Formula; Space group; System; Functional; Result; observed
monoclinic ScAlGa₂O₆; Cm; -; MACE-MPA-0 (machine-learned potential); "Voigt–Reuss–Hill shear modulus 36.01 GPa; Hill-averaged Young's modulus 99.27 GPa; VRH Poisson's ratio 0.379; longitudinal sound speed in the polycrystalline material 6.216 km/s; polycrystalline shear wave velocity 2.749 km/s; elastic-constant Debye temperature T_D 419.0 K"; -
wurtzite boron monophosphide; -; -; MACE-MPA-0+D3(BJ) (machine-learned potential); bulk elastic modulus 149 GPa; BP (F-43m): bulk modulus = 173 GPa
orthorhombic Na₃CuO₂; Ibam; biaxial ε_∥ = -0.8%, (001) plane; PET-OMat-S (machine-learned potential); "energy relative to the unstrained structure 0.647 meV/atom; avg. in-plane stress (+ = tension) -0.934 GPa"; -
tetragonal Mg₂SO; P4/mmm; biaxial ε_∥ = -1%, (001) plane; DFT (PBEsol); "lattice parameter a 3.367 Å; c-axis lattice parameter 4.781 Å; density 2.961 g/cm3; average distance from each atom to its closest neighbor 2.381 Å; minimum distance from S to its nearest neighbors 2.381 Å; first-shell S bond distance (max.) 2.391 Å"; -
tetragonal Ta₂S₅; I4/mmm; -; PET-OMAD-S (machine-learned potential); C44 9.09 GPa; -
orthorhombic W₃VS₈; Imm2; uniaxial strain ε = +1% along [100]; PBE+D3(BJ); volume 17 Å³ per atom; -
Pt3Se4Te2; P-3m1; +1.5% biaxial strain in the (0001) plane; PBE+D3(BJ); volume 21 Å³ per atom; -
Co2PtAl4; Cm; -; DFT (r2SCAN); avg. NN distance at the Pt site (14 neighbors) 2.758 Å; -
tetragonal Ga₅P₂As₂Sb; I4̄m2; -; PET-OMAD-S (machine-learned potential); minimum optical phonon frequency ω_min at the Γ point (imaginary modes negative) 51.31 cm^-1; -
monoclinic Ag₂NiF₅; C2/c; -; PBE+U; volume 14 Å³ per atom; -
L12 scandium trialuminide; -; -; DFT (r2SCAN); volume 17 Å³ per atom; -
monoclinic MgHfSi₂O₇; C2; uniaxial strain ε = +3% along [010]; HSE06@PBE; computed minimum direct band gap 6.470 eV; -